Computed values

[rev-vdW-DF2] clean Ru(0001), band of the skeletal bend at O bonded to Al, C and Ru (mixed with the skeletal bend at Al bonded to C, O and three Ru; rock of CH3 bonded to C; the lower in wavenumber of 2 such; one mode per cell) at the reacting site after the step AlMe2(OiPr) → AlMe(OiPr)* + Me*, 1.0 nm² cell (remark: not checked against measurements; the product may have lower forms): integrated IR absorption intensity per cell, polarised along the surface normal = 2.0 km/mol
[rev-vdW-DF2] NH2/NH-terminated β-Si3N4(0001) (6.0 NH2 nm⁻², 6.0 NH nm⁻²), band of the wag of NH2 bonded to Ru and Si (one mode per cell) at the reacting site after the step Ru(dmbd)(CO)3 → Ru(dmbd)(CO)2* + CO (dmbd = 2,3-dimethylbutadiene), 1.5 nm² cell (remark: not checked against measurements; the product may have lower forms): integrated IR absorption intensity per cell, polarised along the surface normal = 55 km/mol
[rev-vdW-DF2] hydroxylated α-cristobalite SiO2(101) (single silanols, 4.9 OH/nm²), band of the C-C stretch of CH3 bonded to C (the lower in wavenumber of 2 such; one mode per cell) at the reacting site after the step O-HfCl3* + iPrOH → O-HfCl2(OiPr)* + HCl (earlier: HfCl4 binds at O-H and loses Cl as HCl), 1.6 nm² cell (remark: not checked against measurements; the product may have lower forms): integrated IR absorption intensity per cell, polarised along the surface normal = 0.6 km/mol
[DFT-PBEsol] hydroxylated m-HfO2(-111) with 2.3 terminal and 2.3 bridging OH groups per nm², band of the antisymmetric Mo-F stretch of F bonded to Mo (one mode per cell) at the reacting site before the step O-MoF5* + H2O → O-MoF4(OH)* + HF (earlier: MoF6 binds at O-H and loses F as HF), 1.3 nm² cell (remark: not checked against measurements; other bonds also changed, which the equation doesn't show): integrated IR absorption intensity per cell, polarised along the surface normal = 0.0 km/mol
[DFT-PBEsol] Si(100)-(2×1), with one H on each dimer atom, band of the C-H stretch of CH2 bonded to C and N (the 3rd highest in wavenumber of 4 such; one mode per cell) at the reacting site after the step Si-H* + Hf(NEt2)4 → Si-Hf(NEt2)3* + HNEt2, 1.2 nm² cell (remark: not checked against measurements; the product may have lower forms): integrated IR absorption intensity per cell, polarised along the surface normal = 1.2 km/mol
[DFT-PBEsol] clean Mo(110), band of the C-H stretch of CH bonded to two C and Mo (the lower in wavenumber of 2 such; one mode per cell) at the reacting site after the step aniline → NHPh* + H* (aniline dissociates at a bond to H), 1.1 nm² cell (remark: not checked against measurements; the product may have lower forms): integrated IR absorption intensity per cell, polarised along the surface normal = 0.0 km/mol